Calculated properties

- Ce2O4Sr (No. 166), start: HSE06: DFT (HSE06) E_g (HSE06 starting point for G₀W₀) 2.54 eV
- Mg3MnO4 (No. 65), start: HSE06: DFT (HSE06) E_g (HSE06 starting point for G₀W₀) 3.86 eV